First-principles data

molybdenum palladium germanide (MoPdGe) in #189 by DFT (r2SCAN) → density of states within about 0.2 eV of the Fermi level 0.764 states/eV per atom
calcium iridium rhodium oxide (CaIrRhO6) in #149 by MACE-MPA-0 (machine-learned potential) → lowest optical phonon at the zone centre (negative if imaginary) 140.9 cm⁻¹
MgTi in P-6m2 by DFT (r2SCAN) → density of states within about 0.2 eV of the Fermi level 0.690 states/eV per atom, Drude plasma energy (mean over directions) 3.325 eV, Drude plasma energy (in the basal plane) 4.038 eV, Drude plasma energy (along c) 0.746 eV, resistivity times mean free path, ρλ (mean over directions) 20.62 10⁻¹⁶ Ω m², resistivity times mean free path, ρλ (in the basal plane) 14.00 10⁻¹⁶ Ω m²
Mg2SiSe4 in #227, at 1.5 gigapascals by DFT-LDA → volume 21.2 Å³/atom
silver cadmium tin selenide (Ag2CdSnSe4) in #121, +4.5% equibiaxial strain in (110) by GAM (remark: without LO-TO splitting) → highest zone-center phonon frequency 194 cm-1
SrCaTi2N4 in P4mm by DFT (PBEsol) (remark: doubtful) → mean electron effective mass 0.22 m_e
scandium gallium nitride (ScGa5N6) in #115, fixed ScAl5N6 cell by hybrid DFT (HSE06) → calculated band gap 3.47 eV
intermetallic BeTa in #63 by hybrid DFT (HSE06) → calculated band gap 0.00 eV
CaF2-type nickel disilicide, +1% equibiaxial strain in (001) by hybrid DFT (HSE06) → density of states within about 0.2 eV of the Fermi level 0.237 states/eV per atom, mean Fermi velocity 7.605 10⁵ m/s, energy relative to the unstrained cell 0.648 meV/atom, mean in-plane stress, positive in tension 1.310 GPa
barium oxide (Ba2O) in #129 by PET-MAD-S 1.6 (machine-learned potential) → volume 41.5 Å³/atom
gallium aluminum antimonide (GaAl2Sb3) in #21 by PET-OMAD-S (machine-learned potential) → elastic Debye temperature 265.8 K
intermetallic Zn2InAl2 in #139 by HISS → calculated band gap 0.00 eV